{"formula": "(10-10)-oriented BaNi2Ge surface", "sg": "No. 194", "case": "10.7 Å film", "xc": "PET-OMat-S (machine-learned potential)", "surface energy [J m-2]": 1.1}
{"formula": "(11-20)-oriented Mg4Pt2PdAg surface", "sg": "No. 166", "case": "6.7 Å film", "xc": "DFT-HSE06", "remark": "doubtful: it includes the strain energy of another functional's geometry", "surface energy [J m-2]": 1.1}
{"formula": "(101)-oriented MgHf4Zn surface", "sg": "No. 123", "case": "12.2 Å film", "xc": "DFT-HSE06", "remark": "doubtful: it includes the strain energy of another functional's geometry", "surface energy [J m-2]": 1.9}
{"formula": "(001)-oriented MoNi2 surface", "sg": "No. 139", "case": "21.5 Å film", "xc": "DFT-PBEsol", "surface energy [J m-2]": 2.5}
{"formula": "WAlO4", "sg": "Cmmm", "case": "(010) surface, 10.0 Å film", "xc": "r2SCAN+rVV10", "surface energy [J m-2]": 1.3}
{"formula": "(11-20)-oriented La2AsSb surface", "sg": "No. 194", "case": "4.4 Å film", "xc": "MACE-MPA-0 (machine-learned potential)", "surface energy [J m-2]": 0.7}
{"formula": "(10-10)-oriented Pb4S2SeTe surface", "sg": "No. 166", "case": "6.2 Å film", "xc": "AM05", "remark": "doubtful: it includes the strain energy of another functional's geometry", "surface energy [J m-2]": 0.4}
{"formula": "(11-20)-oriented Hf4GeC2Bi surface", "sg": "No. 187", "case": "8.3 Å film", "xc": "AM05", "remark": "doubtful: it includes the strain energy of another functional's geometry", "surface energy [J m-2]": 2.1}
{"formula": "(100)-oriented NaBGeO4 surface", "sg": "No. 82", "case": "9.6 Å film", "xc": "mBEEF", "remark": "doubtful: it includes the strain energy of another functional's geometry", "surface energy [J m-2]": 1.5}
{"formula": "AgZnAsO4", "sg": "I-4", "case": "(100) surface, 5.0 Å film", "xc": "DFT (LDA)", "remark": "doubtful: it includes the strain energy of another functional's geometry", "surface energy [J m-2]": 0.6}
{"formula": "(100)-oriented BaAg2SnS2Se2 surface", "sg": "No. 5", "case": "4.1 Å film", "xc": "mBEEF", "remark": "doubtful: it includes the strain energy of another functional's geometry", "surface energy [J m-2]": 0.2}
{"formula": "Ba2As", "sg": "Fm-3m", "case": "(110) surface, 8.2 Å film", "xc": "vdW-DF2", "remark": "doubtful: it includes the strain energy of another functional's geometry", "surface energy [J m-2]": 0.4}